Computed values

Formula & Symmetry & System & measured & Method & Remark & Result \\
\hline
Al₃LaO₈Sn₂ & Pn-3m, no. 224 & - & - & DFT (r2SCAN) & - & bulk modulus 103 GPa \\
Ag₅CrGa₅Mn₄Te₁₅ & Cm, no. 8 & - & - & hybrid DFT (HSE06) & - & energy above competing phases 35 meV/atom \\
N₅Ta₂V & Cmcm, no. 63 & (001) facet & - & DFT (r2SCAN) & may be polar & surface energy 1.24 J/m² \\
KLaP₂Se₆ & P2₁/c, no. 14 & - & - & r²SCAN+rVV10 & - & net magnetic moment 0.00 μB per atom \\
delafossite AgLuO₂ & - & temperature: 300 & - & DFT (r2SCAN) & - & lattice thermal conductivity along c at 300 K by the Boltzmann equation in r2SCAN 13.56 W/(m K) \\
Hf₂S₂Se & P3m1, no. 156 & - & - & vdW-DF-cx & - & net magnetic moment 0.00 μB per atom \\
rhombohedral BiFeO₃ & - & - & - & derived from displacements and Berry phases for the dielectric response (r²SCAN+U) & - & mean frequency of the polar vibrations 139 cm⁻¹ \\
BiO₂ & C2/c, no. 15 & temperature: 300, grain: 50 & - & Boltzmann equation in PET-MAD, on a structure that the potential relaxed and DFT didn't & - & share of the lattice thermal conductivity that is tunnelling between modes at 300 K by the Boltzmann equation in a learned potential 6.00 %; share of the heat-carrying phonons' scattering that is by four-phonon collisions at 300 K by the Boltzmann equation in a learned potential 7.4 %; free path beyond which half of the heat is carried at 300 K by the Boltzmann equation in a learned potential 17.2 nm; lattice thermal conductivity along a at 300 K by the Boltzmann equation in a learned potential 4.99 W/(m K); lattice thermal conductivity along b at 300 K by the Boltzmann equation in a learned potential 4.09 W/(m K); lattice thermal conductivity along c at 300 K by the Boltzmann equation in a learned potential 5.19 W/(m K) \\
CuO₆Pt₂Sr & Cmmm, no. 65 & temperature: 300 & - & r²SCAN+U & without scattering by spins & lattice thermal conductivity in its best direction at 300 K by the Boltzmann equation in r2SCAN+U 50.93 W/(m K); mean lattice thermal conductivity with one isotope of each element at 300 K by the Boltzmann equation in r2SCAN+U 35.06 W/(m K); lattice thermal conductivity along a at 300 K by the Boltzmann equation in r2SCAN+U 29.36 W/(m K); lattice thermal conductivity along b at 300 K by the Boltzmann equation in r2SCAN+U 23.10 W/(m K); lattice thermal conductivity along c at 300 K by the Boltzmann equation in r2SCAN+U 50.93 W/(m K) \\
Y2Sc3Se5 & R-3m & - & - & DFT (r2SCAN) & - & shear modulus 45 GPa; Young's modulus 115 GPa \\
Al₃C₇Hf₄Zr & P3m1, no. 156 & - & - & DFT (r2SCAN) & - & density 8.83 g/cm³; energy above competing phases 26 meV/atom; cohesive energy 7.13 eV/atom; states at Fermi level 0.08 per eV per atom \\
Al₃Li₂O₆Pt & R-3m, no. 166 & wavelength: 633, thickness: 10 & - & PBEsol, from the optical spectrum & - & plasma energy of the free electrons 3.00 eV \\
Au₃BiLa₃Sb₃ & C2, no. 5 & - & - & AMSET without the carriers' screening of phonons (r²SCAN's bands fitted to HSE06's, with spin-orbit coupling) & - & mobility of holes at 900 K by AMSET 19 cm²/(V s); peak power factor with holes at 900 K by AMSET 31.9 μW/(cm K²); Seebeck coefficient with 10¹⁹ holes per cm³ at 900 K by AMSET 271 μV/K; peak figure of merit with holes at 900 K for an assumed lattice 1.72; mobility of holes at 900 K by AMSET along the second-best axis 18 cm²/(V s); rate at which polar phonons scatter holes in the pure crystal at 900 K 61.4 per ps \\
SrZn2Sb2 & Pnma & (201) surface & - & r²SCAN+rVV10 & may be polar & surface energy 0.63 J/m² \\
GaO₄Ru & P2₁/c, no. 14 & (11-1) facet & - & DFT (r2SCAN) & - & ionization potential 7.01 eV \\
BeAl2S4 & Fd-3m & - & - & DFT (r2SCAN) & - & volume 16.4 Å³ per atom \\
chalcopyrite AgAlS₂ & - & bands: hse06, direction: fastest, kelvin: 300, field: 100, length: 50 & - & ensemble Monte Carlo (on r²SCAN's valleys corrected by HSE06) & - & maximum drift velocity of electrons 1.84 10⁷ cm/s; drift velocity of electrons at 100 kV/cm 1.83 10⁷ cm/s; mean velocity of electrons over their first 50 nm at 100 kV/cm 1.85 10⁷ cm/s \\
In₃S₃Tl & Pnnm, no. 58 & - & - & hybrid DFT (HSE06) & - & calculated least direct gap 1.42 eV \\
HfO₂ & C2/m, no. 12 & - & HfO2 (PbCl2 type, Pnma): bulk modulus = 340 GPa & DFT (r2SCAN) & - & bulk modulus 185 GPa \\
Na2Ga3N3H2 & R3m & (01-18) surface & - & DFT (r2SCAN) & - & surface energy 1.24 J/m² \\
Ba₃H₆ORu & P4/mbm, no. 127 & - & - & DFT (r2SCAN) & - & volume 14.4 Å³ per atom \\
GeO₄Th & I4₁/amd, no. 141 & - & - & DFT (r2SCAN) & - & formation energy -3.02 eV per atom \\
delta-AuSn & P6₃/mmc, no. 194 & (10-12) facet & - & DFT (r2SCAN) & - & surface energy 0.66 J/m² \\
MgTe₂ & Pnnm, no. 58 & (010) facet & - & DFT (r2SCAN) & - & surface energy 0.33 J/m² \\
Fe₂LaMo₂O₁₂Sr₃ & P-4, no. 81 & wavelength: 633, thickness: 10 & - & DFT (r2SCAN) & - & contrast of the reflectance between polarisations at 633 nm 2 points; mean absorption of a small sphere in water from 400 to 700 nm 2.5 μm² per μm³; mean absorption of a small sphere in water from 700 to 1350 nm 20.3 μm² per μm³; mean ε2 of the transitions between bands from 800 to 2500 nm 5.9 \\
PaCoGe & F-43m & - & - & DFT (r2SCAN) & - & volume 19.0 Å³ per atom \\
BaMgO₇Te₂ & Ama2, no. 40 & - & - & DD-r²SCANH with spin-orbit coupling & - & excess of the least direct gap over the band gap by DD-r2SCANH 0.02 eV \\
La3Co2Ga3O12 & Ia-3d & - & - & DFT (r2SCAN) & - & formation energy -2.50 eV per atom \\
Ge3N4 & P31c & - & - & evGW0 & - & calculated band gap 4.29 eV \\
AsSSbTe₂ & R3m, no. 160 & (01-18) facet & - & r²SCAN+rVV10 & - & surface energy 0.31 J/m² \\
Hf₃O₁₀Sr₄ & I4/mmm, no. 139 & - & - & hybrid DFT (HSE06) & - & calculated least direct gap 5.52 eV; calculated band gap with spin-orbit coupling 5.28 eV \\
Na9Li3Fe6(PO4)8 & R3 & - & - & r²SCAN+U & - & lowest optical vibration 58 cm⁻¹ \\